Calculated properties

•C≡C3 dangling-bond defect centered on a top-layer Si site near the SiO₂/4H-SiC{0001} interface (model 4), 0.9 Å into the 4H-SiC from interface 1, the Si face, (0001), of 4H-SiC against SiO2, total charge 0, reaction: C• + HF → C-F + H | RPBE + transition-state theory with a kT/h prefactor (remark: one path at one site in one model; not checked against measurements) | log10 of the ZPE-corrected forward rate constant in s⁻¹ at 125 °C -15.3 | log10 of the ZPE-corrected forward rate constant in s⁻¹ at 400 °C -3.6 | log10 of the backward rate constant in s⁻¹, including ZPE correction, at 125 °C 4.4 | log10 of the backward rate constant in s⁻¹, including ZPE correction, at 400 °C 8.1
W(110)/a-SiO₂/W(110) stack with 1.8 extra O atoms per nm², O atom (bonded to 1 Si at 1.65 Å and 3 W at 2.17 to 2.25 Å; 1.4 Å outside the electrode's outer plane) in a stack | r2SCAN ΔSCF (remark: atoms' shifts narrowly missed their lab check; one small model of the interface; the stack has a lower, rebuilt form; the shift's zero is unsure by a few tenths of an eV) | EB − ⟨EB⟩ for O 1s (average taken in amorphous SiO₂, 3–5.5 Å from the metal) -0.31 eV
twin boundary on the (325̄1) plane of WC-type TaN | LAK + Landauer transport (remark: the same calculation in r2SCAN missed its lab check on pure metals' clean boundaries; sensitive to the cell, as the crystal has few channels) | resistance-area product 169 fΩ m² | average electron reflection coefficient 82.8 % | G/A (Landauer) 0.004902 ×10¹⁵ S/m²
aqueous conversion of [Fe(C3H5NO2S)(H2O)3]⁺ (octahedral, sextet, ligand bound by 1 amine N, 1 carboxyl O and 1 thiol S) to [Fe(C3H6NO2S)(OH)(H2O)2]⁺ (trigonal bipyramidal, sextet, ligand bound by 1 carboxyl O and 1 thiol S, protonated at amine N), balanced by liquid water; ligand, in any protonation state: L-cysteinate | PBE0-D3(BJ)/SMD//B3LYP-D4 with no outer waters (remark: not checked against measurements; a ligand is largely a radical, so the oxidation state is only formal) | standard Gibbs energy change at 25 °C 22.3 kJ mol⁻¹
α-quartz SiO2(0001) with 9.7 geminal silanols per nm², Hf atom (in C12H33HfN4; bonded to 4 N, and to O of the surface) of reacted Hf(NEtMe)4 (turned into C12H33HfN4 (with H from the slab, on O)), coverage 0.70 per nm² | r2SCAN ΔSCF on r2SCAN+rVV10 geometries (remark: its lab check passed, but had no case like this; its calibration, in a metal, may not carry over; other products may be lower; less sure for a transition metal in a compound) | Hf 4f7/2 BE (vs. E_vac of the adsorbate-free surface, one-point calibration to experiment) 20.63 eV
aqueous cleavage of the B-O bond of B(OH)2-OSi(OH)3 (a cluster model of borosilicate glass) by HF with acetic acid, associative route in 1 M pre-associated etchant with 3 extra explicit solvent waters | ωB97M-V/SMD//B3LYP-D4 (remark: this method missed its lab check; the change with temperature is unreliable) | Gibbs free energy barrier at 80 °C (largest rise from the reactants or any preceding minimum) 52.3 kJ mol⁻¹ | decadic logarithm of the Eyring–Polanyi rate per bond in s⁻¹ at 80 °C with the pre-formed etchant complex at 1 mol dm⁻³ 5.1
clean TiO₂-terminated (001) surface of tetragonal SrTiO₃, etch step *Ti + *OH + HCl(g) → *Ti-Cl + H2O(g) (HCl turning OH into H2O, with its Cl going to Ti; once the site has reacted with 1 HCl), cell area 1.21 nm² | r2SCAN+rVV10 | zero-point vibrational energy correction to the barrier from the adsorbed state 0.01 eV | ZPE(TS) − ZPE(separated reactants) 0.04 eV | ZPVE correction to the adsorption energy before reaction 0.02 eV | zero-point energy correction to the reaction energy, from separated reactants to separated products 0.04 eV
one iron atom on an unsupported 1T-HfS₂ monolayer with two sulfur vacancies, one on each side, at the closest possible distance | r2SCAN+rVV10 (remark: this method missed its lab check) | binding energy at the most stable site, relative to the free atom (positive = bound) 4.24 eV | transition-state energy for penetration relative to the free atom -2.27 eV | energy at the most stable site relative to bulk Fe 0.65 eV | saddle-point energy for Fe permeation through the sheet, relative to bulk Fe 2.62 eV | most favourable site energy, adatom on the perfect sheet taken as zero -0.63 eV | transition-state energy for passing through the sheet, relative to an adatom on the pristine sheet 1.34 eV